DFT results

Formula & Case & Method & Remark & Shortest bond length between an N atom of the adsorbate and an Hf atom of the surface [Å] & Largest Si-N bond length change upon adsorption [Å] & Largest C-N bond length change upon adsorption [Å] & Largest Si-C bond length change upon adsorption [Å] \\
\hline
SiMe3(NMe2) adsorbed on bare amorphous HfO2 & coverage 0.84 per nm², intact & r2SCAN+rVV10 & one small patch, and a learned potential made the glass & 2.37 & 0.108 & 0.044 & -0.016 \\